Calculated properties

AgPtLa3 [No. 2] was studied in r2SCAN, where its minimum Ag–Ag interatomic distance equals 2.90 angstrom and its dNN(La–Pt) equals 2.93 angstrom. Within r2SCAN, Ba3Rh4In2 [C2/m] is found to have a minimum Rh–Rh interatomic distance of 2.66 angstrom, a dNN(Rh–In) of 2.68 angstrom and a dNN(Ba–Rh) of 3.10 angstrom. Within r2SCAN, CuRu3Zr4 [No. 47] is found to have a dNN(Zr–Cu) of 2.82 angstrom and a dNN(Zr–Ru) of 2.82 angstrom. Within r2SCAN, Si2BP [I-42d] is found to have a dNN(Si–B) of 2.01 angstrom and a dNN(Si–P) of 2.29 angstrom. Within r2SCAN+U, Tl-2201 (CuBa2Tl2O6) [No. 139] is found to have a dNN(Cu–O) of 1.94 angstrom, a dNN(Tl–O) of 1.98 angstrom and a dNN(Ba–O) of 2.71 angstrom. Within r2SCAN, In2NiMg6 [No. 189] is found to have a dNN(Mg–Ni) of 2.59 angstrom and a dNN(Mg–In) of 3.05 angstrom. Ga2ScLa [No. 38] was studied in r2SCAN, where its minimum Ga–Ga interatomic distance equals 2.57 angstrom, its dNN(Sc–Ga) equals 2.97 angstrom and its dNN(La–Ga) equals 3.10 angstrom. Within r2SCAN, ZnBa3Si3 [No. 44] is found to have a dNN(Zn–Si) of 2.47 angstrom, a minimum Si–Si interatomic distance of 2.51 angstrom, a dNN(Ba–Si) of 3.41 angstrom and a dNN(Ba–Zn) of 3.45 angstrom. Within r2SCAN, AgCa3O [No. 221] is found to have a dNN(Ca–O) of 2.40 angstrom and a dNN(Ca–Ag) of 3.40 angstrom. NiSr2F8 [No. 12] was studied in r2SCAN+U, where its dNN(Ni–F) equals 1.76 angstrom and its dNN(Sr–F) equals 2.38 angstrom. CuNi6Fe [No. 123] was studied in r2SCAN, where its dNN(Fe–Ni) equals 2.47 angstrom, its minimum Ni–Ni interatomic distance equals 2.47 angstrom and its dNN(Ni–Cu) equals 2.48 angstrom. Pt14NiTa [No. 123] was studied in r2SCAN, where its dNN(Ni–Pt) equals 2.73 angstrom, its minimum Pt–Pt interatomic distance equals 2.73 angstrom and its dNN(Ta–Pt) equals 2.74 angstrom.